Simulation summary

intermetallic MoFePt2 (P4/mmm, No. 123), (1 1 0) surface plane, d_slab = 7.7 Å
functional: DFT-PBE
electron work function: 4.5 eV